First-principles data

When Cs₂KNa₃H₄F₂ (C2) is calculated with r2SCAN (remark: doubtful: the cell and its end members may not have kept one structure), the mixing energy relative to CsNa₂H₂F and CsK₂H₂F in the Immm structure is 14.36 meV atom⁻¹. When CsKNaH₂F (I4mm) is calculated with SevenNet-0 (machine-learned potential) (remark: doubtful: the cell and its end members may not have kept one structure), the mixing energy relative to CsNa₂H₂F and CsK₂H₂F in the Immm structure is -4.650 meV atom⁻¹.